DFT results

Cu2InCrO4 (copper indium chromium oxide) (P-3m1, no. 164)
functional: r2SCAN + spin-orbit coupling
magnetocrystalline anisotropy constant: -0.024 MJ/m³
MCA energy: -0.015 meV per magnetic atom

ZrSi2O6 (C2/c, no. 15), V_Zr
functional: r2SCAN with HSE06 band edges
remark: further charges may be stable
(+2/+1) defect level above the top of the valence band: 0.48 eV
(+1/0) defect level above the top of the valence band: 1.14 eV

intermetallic LaPtCu2 (R3m, no. 160)
functional: r2SCAN
platinum electric field gradient (Vzz): 24.8 ×10²¹ V/m²
platinum electric field gradient (EFG) asymmetry parameter: 0.00

RuIrTe4 (ruthenium iridium telluride) (P2/m, no. 10)
functional: r2SCAN
Ir quadrupolar coupling constant CQ (absolute value): 196 MHz
frequency of the uppermost Ir NQR line: 104 MHz